| Formula | Space group | Theory | Result |
|---|---|---|---|
| Sc3IrZn | Cmcm | r²SCAN | Fermi-level DOS projected onto Sc 3d orbitals (per eV per Sc atom) 0.47; Fermi-level DOS projected onto Ir 5d orbitals (per eV per Ir atom) 0.31; Fermi-level DOS projected onto Zn 3d orbitals (per eV per Zn atom) 0.009 |
| Co8Ga | I4/mmm | r²SCAN | Fermi-level DOS projected onto Co 3d orbitals (per eV per Co atom) 0.55; Fermi-level DOS projected onto Ga 4s orbitals (per eV per Ga atom) 0.054; Fermi-level DOS projected onto Ga 4p orbitals (per eV per Ga atom) 0.22 |